First-principles data

Within optB88-vdW on rev-vdW-DF2 geometries, an ordered monolayer of the carboxylic acid C9H18O2 (R-COOH → RCOO* + H*, R = octyl, H* on a surface anion) on bare tetragonal SrTiO3(001), TiO2-ended (remark: this kind of calculation missed its lab check) is found to have an energetically most favourable coverage on a per-molecule basis, of 3.3 and 4.95 of 3.30 molecules/nm².

Within RPBE ΔSCF on r2SCAN+rVV10 geometries, a C atom (in CH3O; bonded to 3 H and O) of reacted SiMe3(OMe) (split into C3H9Si (on Si and Ti) and CH3O (on Ti)) on pristine C54 TiSi2(001) (coverage 0.64 per nm²) (remark: not checked against measurements; the thin slab distorts; the surface is metastable, as it has a lower form; other products may be lower) is found to have a core-level C 1s binding-energy shift (relative to C bonded to 3 H and O in gaseous SiMe3(OMe), after adding the adsorbate-free surface's work function) of -1.82 eV.

Within DFT (PBEsol), (Y, Cl) co-doped rutile TiO2 with 1 Y replacing Ti and 1 Cl replacing O in 16 formula units (lowest arrangement found, stress-free, space group Cm, the ideal rutile cell's axes a ≤ b, single domain at 0 K and fixed strain) (remark: the same calculation in r2SCAN+rVV10 missed its lab check; the rutile cell can't hold a distortion that may lower it; a very soft mode makes the permittivity uncertain along one axis; the cell is polar, so this may be a frozen ferroelectric's response; undoped rutile TiO2 comes out much too soft) is found to have an average static dielectric constant of 159, a static dielectric constant along a of 171, a static permittivity ε_b of 171 and a static relative permittivity along the c axis of 135.

Cl2 adsorbed on bare bixbyite-structured In2O3(111) (coverage 0.56 per nm², intact) was studied in r2SCAN+rVV10 (remark: at best metastable, as a reacted form is lower in r2SCAN+rVV10), where its shortest interfacial Cl-In bond, adsorbate Cl to substrate In equals 2.72 Å and its largest change in Cl-Cl bond length on adsorption equals 0.071 Å.

F on N's site next to Fe on Ga's site in wurtzite GaN (P63mc) (charge +1, spin 2, about Cs symmetry, nucleus: Ga with 4 N at 1.94 to 1.95 Å, 3.01 Å from the atom with the most spin, mean of 2 alike) was studied in HSE06 hybrid DFT (remark: the isotropic part lacks core polarization), where its ⁶⁹Ga principal hyperfine coupling constant (smallest in magnitude) equals 7.18 MHz, its middle principal value of A(⁶⁹Ga) by magnitude equals 8.18 MHz and its ⁶⁹Ga principal hyperfine coupling constant (largest in magnitude) equals 10.3 MHz.

CH4 adsorbate on a clean GaSb(110) substrate (coverage 0.63 per nm², intact) was studied in r2SCAN+rVV10, where its deformation energy of the substrate equals 0.00 eV, its adsorbate strain energy (distortion/interaction analysis) equals 0.00 eV, its adsorbate-slab interaction energy, excluding deformation energies equals -0.18 eV, its ΔE_c,nl on adsorption (nonlocal dispersion term) equals -0.11 eV, its change in zero-point vibrational energy on adsorption equals 0.02 eV and its highest normal-mode wavenumber of the adsorbate in the harmonic approximation equals 3141 cm⁻¹.

Within DFT (PBEsol), NbN (Fm-3m, #225) (in tension along [210], other stresses relaxed) (remark: the same calculation in r2SCAN missed its lab check; in r2SCAN the structure is unstable, or nearly so, even before it's strained; earlier instabilities weren't tested) is found to have an ideal tensile strength (ITS, first local maximum in true stress) of 16.9 GPa.

3.0×10²¹ cm⁻³ Mn-doped SiC (polytype 4H, P63mc, C-site dopant fraction 6.25%) (periodic array of neutral dopants, site beside 4 Si (hexagonal), at the undoped r2SCAN lattice, site symmetry m, no spin-orbit coupling) was studied in TASK on r2SCAN geometries (remark: not checked against measurements; another form is close in energy, and other methods may prefer it), where its calculated band-centre energy of the second-lowest majority-spin gap-state band, referenced to the VBM equals 0.50 eV, its calculated lower edge of the second-lowest majority-spin in-gap impurity band relative to the valence band maximum equals 0.35 eV, its calculated upper band edge of the second-lowest majority-spin defect band in the gap, relative to the valence band top equals 0.66 eV, its occupation of the second majority-spin in-gap impurity band counted up from the lowest equals 100 %, its share on Mn of the second-lowest majority-spin impurity band in the gap equals 68 % and its weight of the second-lowest majority-spin in-gap impurity band on the atoms neighboring Mn equals 10 %.

Within HSE06 hybrid DFT, a Zn-for-Hf substitution (Zn(Hf)) in HfSiO4 (I4_1/amd, #141) (net spin 0 μB at charge 0 and 1 μB at charge -1, in a metastable form at charge -1) (remark: one charge is never the lowest (negative U)) is found to have a trap level E_t − E_v (0/1-) of 1.47 eV and a trap depth E_c − E_t (0/1-) of 5.77 eV.

the decomposition of surface-bound SiClF to surface-bound SiF and Cl on Si-terminated ZrSi2(021) (c < a < b) was studied in rev-vdW-DF2 (remark: not checked against measurements), where its ΔE of reaction with adsorbates at infinite separation equals -0.76 eV.

the reaction Ni(iPr-amd)2* → Ni(CH3CH(CH3)NC(CH2)NCH(CH3)CH3)(iPr-amd)* + H* on Ni/Si-terminated NiSi(111) precovered with 2.6 H per nm² (1.54 nm² cell, iPr-amd: N,N'-diisopropylacetamidinate) was studied in RPBE//rev-vdW-DF2 (remark: the layer rearranges into a higher form than its reference, and a lower one may exist; the barrier may be far too high, as the path may not begin at the reactant's lowest pose), where its energy barrier for the surface reaction from the adsorbed initial state equals 1.77 eV.

A N-for-O substitution neighboring a Zn-for-Al substitution (N(O)–Zn(Al)) in corundum (Al2O3) (charge -1, spin 1/2, about C1 symmetry, nucleus: Al with 5 O at 1.89 to 1.95 Å and 1 N at 1.94 Å, 1.94 Å from the atom with the most spin) was studied in HSE06 hybrid DFT (remark: the isotropic part lacks core polarization), where its ²⁷Al isotropic hyperfine coupling constant equals -17.6 MHz and its axial part b of the aluminum-27 hyperfine interaction (A∥ = A_iso + 2b) equals 1.17 MHz.

Within HSE06-D3(BJ)//r2SCAN+rVV10 with a ωB97M-V cluster correction, the etch step (*O)2Si(OH)2 + H2O(g) → (*O)Si(OH)3 + *OH (H2O breaking the Si-O back bond; once the site has reacted with 1 H2O) on a-SiO2 with a free-OH surface coverage of 1.4 groups/nm² (at the Si that starts bonded to O at 1.61, O at 1.62, O at 1.63 and O at 1.63 Å, whose 1.63 Å bond breaks, 1.45 nm² cell) (remark: r2SCAN+rVV10 missed its lab check on barriers; a higher saddle may lie on the way; one patch of a glass that a learned potential made; one site of one small amorphous model; the surface is metastable, as it has a lower form) is found to have an activation energy E_a with respect to the adsorbed reactant state of 1.48 eV, a transition-state energy minus the sum of the isolated reactant energies of 0.89 eV and a reverse barrier height of 1.08 eV.

A Tc-for-Zr substitution (Tc(Zr)) in baddeleyite (ZrO2) (charge 0, spin 3/2, about C1 symmetry, nucleus: O with 1 Tc at 2.12 Å and 3 Zr at 2.16 to 2.29 Å, 2.12 Å from the atom with the most spin) was studied in r2SCAN on HSE06 geometries, where its ¹⁷O C_Q equals -1.93 MHz and its ∫(ρ↑ − ρ↓) dV over the atom's Voronoi cell equals 0.064 electrons.

Within HSE06 hybrid DFT, interstitial N (N(i)) in InGaZnO4 (P2/m, #10) (Ga and Zn ordered in rows, charge 0, spin 1/2, about Cs symmetry, nucleus: N with 1 O at 1.34 Å, 1 Ga at 1.91 Å and 1 In at 2.18 Å, part of the defect and with the most spin) is found to have a ¹⁴N isotropic hyperfine coupling constant of 30.1 MHz, a ¹⁴N anisotropic hyperfine constant b (A∥ = a + 2b) of 38.4 MHz, a quadrupolar coupling constant C_Q for nitrogen-14 of -5.11 MHz, a quadrupole asymmetry parameter of 0.64, a ∫(ρ↑ − ρ↓) dV over the atom's Voronoi cell of 0.748 electrons and a PAW-sphere s spin population of the atom of 0.020 electrons.

A vacant Si site neighboring interstitial H (Va(Si)–H(i)) in 4H-SiC (P6_3mc, #186) (on the quasi-cubic site of Si, net spin 1 μB at charge -2 and 0 μB at charge -3) was studied in DD-r2SCAN (remark: such barriers missed their lab check, and real ones can be far lower), where its E_b,n (classical, CC diagram, q = -2 before capture) equals 0.04 eV and its activation barrier for capture of an electron at charge -2, Marcus model equals 0.05 eV.